First-principles data

Task: estimate the r2SCAN meta-GGA result for the P–H complex (P_{Si}–H_{i}) in 3C-SiC (in its lowest form at each charge) (remark: not checked against measurements).
Answer: relaxation volume (charge 0) -0.2 Å³, slope of the formation energy with tensile biaxial strain in the (001) plane (charge 0) 4 meV/% and slope of the formation energy with tensile strain under uniaxial stress along [110] (charge 0) 2 meV/%

Task: estimate the r2SCAN meta-GGA result for the C–Cr complex (C_{Si}–Cr_{i}) in Si (in its lowest form at each charge).
Answer: relaxation volume (charge 0) -8.7 Å³, slope of the formation energy with tensile biaxial strain in the (001) plane (charge 0, minimum over orientations) 63 meV/%, slope of the formation energy with tensile biaxial strain in the (001) plane (charge 0, maximum over orientations) 73 meV/%, slope of the formation energy with tensile strain under uniaxial stress along [110] (charge 0, minimum over orientations) -42 meV/% and slope of the formation energy with tensile strain under uniaxial stress along [110] (charge 0, maximum over orientations) 101 meV/%

Q: What does HSE06 hybrid DFT give for the F–N complex (F_{O}–N_{i}) in baddeleyite-type HfO2 (in its lowest form at each charge) (remark: the pair may not be bound; not checked against measurements)?
A: The relaxation volume (charge +3, Fermi level at the valence band top) is 6.7 Å³ and the relaxation volume (charge +3, Fermi level at the conduction band bottom) is 6.9 Å³.